| Formula | Space group | System | Theory | Remark | Result |
|---|---|---|---|---|---|
| triclinic NiO2F2 | P-1 | keeping the PdO2F2 lattice | DD-r²SCANH | - | computed band gap 2.17 eV |
| lithium niobate-type zinc metagermanate | - | +2% strain along [11-20], no Poisson relaxation | r2SCAN | without LO-TO splitting | highest-frequency Γ mode without LO–TO splitting 726 cm⁻¹ |
| orthorhombic WNi2 | Cmcm | - | r2SCAN | - | electronic DOS in a window of about ±0.2 eV centered on the Fermi energy 0.414 states/eV per atom; Drude plasma energy ħω_p averaged over directions 3.346 eV; direction-averaged ρλ 16.82 10⁻¹⁶ Ω m² |
| LiAg3ZrSe4 | P-43m | - | r2SCAN | without LO-TO splitting | highest-frequency Γ mode without LO–TO splitting 257 cm⁻¹ |